α-quartz silica in P3221, No. 154, P_O, charge +1, spin 1, about C1 symmetry, nucleus: O with 2 Si at 1.61 to 1.62 Å, 3.25 Å from the atom with the most spin
functional: r²SCAN on HSE06 geometries
remark: the ground state is unsure
eQV_zz/h at the ¹⁷O nucleus: -5.08 MHz
atomic spin population (Voronoi partitioning): 0.026 electrons

monoclinic hafnium oxide, Mo_i, charge +3, spin 1/2, about C1 symmetry, nucleus: O with 3 Hf at 2.12 to 2.38 Å and 1 Mo at 2.15 Å, 2.15 Å from the atom with the most spin
functional: r²SCAN on HSE06 geometries
eQV_zz/h at the ¹⁷O nucleus: -3.86 MHz
atomic spin population (Voronoi partitioning): 0.025 electrons

corundum (alumina), (C_Al–V_Al) defect complex, charge +3, spin 5/2, about C1 symmetry, nucleus: O with 3 Al at 1.89 to 2.00 Å, with the most spin, mean of 3 alike
functional: r²SCAN on HSE06 geometries
eQV_zz/h at the ¹⁷O nucleus: -10.6 MHz
atomic spin population (Voronoi partitioning): 0.719 electrons

bixbyite indium oxide, (V_In–V_O) defect complex, charge 0, spin 1/2, on the In site with 6 O at a mean 2.19 Å, about C1 symmetry, nucleus: O with 3 In at 2.11 to 2.13 Å, 2.99 Å from the atom with the most spin
functional: r²SCAN on HSE06 geometries
remark: this charge is never the stable one
eQV_zz/h at the ¹⁷O nucleus: 3.12 MHz
atomic spin population (Voronoi partitioning): 0.050 electrons

InGaZnO4 (IGZO) in P2/m, No. 10, Ga_i, Ga and Zn ordered in rows, charge +2, spin 1/2, about Cs symmetry, nucleus: O with 1 Zn at 2.04 Å and 3 In at 2.10 to 2.16 Å, 2.1 Å from the atom with the most spin, mean of 2 alike
functional: DD-PBE0 on HSE06 geometries
remark: this charge is never the stable one; the sign means little, as η is near 1
eQV_zz/h at the ¹⁷O nucleus: -1.81 MHz